DFT results

Task: estimate the r2SCAN+rVV10 result for a free-standing (101) film of 3 cation layers cut from non-polar orthorhombic (Pbcn) HfO2 (indexed on a 4.9 × 5.7 × 5.2 Å cell, bare) (remark: not checked against measurements).
Answer: energy of the parent bulk crystal relative to the bulk monoclinic (P21/c) phase 120.4 meV per cation